{"formula": "KNOF2", "sg": "Pnma, No. 62", "case": "(100) surface plane, 6.9 Å film", "xc": "r²SCAN", "electron affinity [eV]": 3.1}
{"formula": "ZnHgBe2Te4", "sg": "P3m1, No. 156", "case": "(11-20) surface plane, 6.3 Å film", "xc": "HISS", "electron affinity [eV]": 3.5}
{"formula": "Sn2GeSi3N8", "sg": "R3m, No. 160", "case": "neutral silicon monovacancy (VSi), 28-atom cell", "xc": "r²SCAN", "calculated gap between filled and empty levels [eV]": 0.000}
{"formula": "InAu2Ni", "sg": "I4/mmm, No. 139", "case": "(100) surface plane, 6.1 Å film", "xc": "HISS", "density of states within about 0.2 eV of the Fermi level [states/eV per atom]": 0.294}
{"formula": "CuZr4C2N", "sg": "R-3m, No. 166", "xc": "MACE-MPA-0 (machine-learned potential)", "formation energy [eV per atom]": -0.9}
{"formula": "PdYAs", "sg": "Pnma, No. 62", "xc": "r²SCAN", "formation energy [eV per atom]": -1.3}
{"formula": "Ni3Pt5Si8", "sg": "Pm, No. 6", "case": "neutral platinum monovacancy (VPt) (site 1 of 5), 32-atom cell", "xc": "r²SCAN", "density of states within about 0.4 eV of the Fermi level [states/eV per atom]": 0.242}
{"formula": "Ni2CoSe4", "sg": "C2/m, No. 12", "case": "(001) surface plane, 15.9 Å film", "xc": "HSEsol", "calculated band gap [eV]": 0.0}
{"formula": "Zn7Nb6", "sg": "R-3m, No. 166", "case": "indium-on-zinc substitution (InZn) (6-fold site), 1 in 28", "xc": "r²SCAN", "density of states within about 0.4 eV of the Fermi level [states/eV per atom]": 0.579}
{"formula": "AlPt2Y3Mg3", "sg": "P31m, No. 157", "case": "neutral magnesium on the aluminum site (MgAl), 54-atom cell, from the pure elements", "xc": "rev-vdW-DF2", "remark": "doubtful: it includes the strain energy of another functional's geometry", "formation energy [eV]": 0.8}
{"formula": "Ti2AlN", "sg": "P63/mmc", "case": "Se substituting for N, 1 in 8", "xc": "BEEF-vdW", "density of states within about 0.4 eV of the Fermi level [states/eV per atom]": 0.488}
{"formula": "Al4Cu2Fe", "sg": "I4/mmm, No. 139", "case": "gallium-on-aluminum substitution (GaAl), 1 in 20", "xc": "HSE06", "substitution energy [eV]": 0.3}
{"formula": "CsAlH2", "sg": "Cmcm", "case": "(100) surface, 5.9 Å film", "xc": "vdW-DF", "electron affinity [eV]": 0.6}
{"formula": "molybdenum monoboride", "sg": "C2/c, No. 15", "xc": "r2SCAN+SOC", "density of states within about 0.4 eV of the Fermi level [states/eV per atom]": 0.409}
{"formula": "PtCo2Y5", "sg": "Fmmm, No. 69", "case": "neutral platinum on the cobalt site (PtCo), 32-atom cell, from the pure elements", "xc": "PBEsol", "formation energy [eV]": -1.9}
{"formula": "AlGa4As4Sb", "sg": "R3m, No. 160", "xc": "r²SCAN", "remark": "doubtful: the gap is so narrow that the bands may be crossed or inverted", "calculated smallest direct gap [eV]": 0.125}
{"formula": "SnAg3", "sg": "I4/mmm, No. 139", "case": "(100) surface plane, 4.2 Å film", "xc": "HSE06", "remark": "doubtful: the k-mesh, or the interpolation on it, may be too coarse", "work function [eV]": 4.3}
{"formula": "InCuTiMg", "sg": "P4mm, No. 99", "case": "(110) surface plane, 8.5 Å film", "xc": "BEEF-vdW", "work function [eV]": 4.2}
{"formula": "CdK2Cs2P2", "sg": "R-3m, No. 166", "case": "neutral cesium on the potassium site (CsK), 49-atom cell, from the pure elements", "xc": "PBEsol", "formation energy [eV]": 0.0}
{"formula": "InPd3Mg4", "sg": "P4/mmm, No. 123", "case": "silver-on-magnesium substitution (AgMg), 1 in 16", "xc": "HSE06", "substitution energy [eV]": 0.7}
{"formula": "CaMo2O6", "sg": "C2/m", "xc": "HSE06", "net magnetic moment [μB per atom]": 0.2}
{"formula": "SnGe", "sg": "P-1, No. 2", "case": "neutral tin monovacancy (VSn) (site 2 of 3), 24-atom cell, Ge-rich", "xc": "PET-OMat-S (machine-learned potential)", "formation energy [eV]": 1.8}
{"formula": "Ge10SiC", "sg": "Cm", "case": "neutral Ge vacancy (site 8 of 10), 36-atom cell", "xc": "HISS", "density of states within about 0.4 eV of the Fermi level [states/eV per atom]": 0.119}
{"formula": "HgCu2GeS2Se2", "sg": "C2, No. 5", "case": "iodine-on-selenium substitution (ISe), 1 in 8", "xc": "HSE06", "calculated widest gap near the Fermi level [eV]": 0.617, "calculated gap between filled and empty levels [eV]": 0.000}
{"formula": "MnFe3", "sg": "P63/mmc", "case": "Ru substituting for Fe, 1 in 18", "xc": "AM05", "remark": "doubtful: it includes the strain energy of another functional's geometry", "substitution energy [eV]": 0.3}
{"formula": "MnCo2Ge", "sg": "Fm-3m", "case": "Al substituting for Mn, 1 in 8", "xc": "optB86b-vdW", "remark": "doubtful: it includes the strain energy of another functional's geometry", "substitution energy [eV]": -0.5}
{"formula": "strontium orthostannate", "sg": "P42/ncm, No. 138", "case": "silver-on-strontium substitution (AgSr), 1 in 8", "xc": "MACE-MPA-0 (machine-learned potential)", "substitution energy [eV]": 6.3}
{"formula": "Y2Sc3AlN6", "sg": "Pm", "xc": "r²SCAN", "lattice constant a [Å]": 5.617, "lattice constant b [Å]": 3.230, "lattice constant c [Å]": 7.908}
{"formula": "In8N3As5", "sg": "I-4m2, No. 119", "case": "neutral nitrogen monovacancy (VN) (site 1 of 2), 32-atom cell, from the pure elements", "xc": "r2SCAN+D3(BJ)-ATM", "formation energy [eV]": 0.6}
{"formula": "Hf3ZrS5Te3", "sg": "P3m1", "xc": "r2SCAN-L", "density of states within about 0.4 eV of the Fermi level [states/eV per atom]": 0.210}
{"formula": "Ir5Mn", "case": "(010)-oriented film, about 11 Å thick", "xc": "vdW-DF-cx", "work function [eV]": 4.9}
{"formula": "Ti2VMoC4", "sg": "R3m", "case": "(11-20) surface, 7.5 Å film", "xc": "HSE12s", "remark": "doubtful: it includes the strain energy of another functional's geometry", "surface energy [J/m²]": 3.3}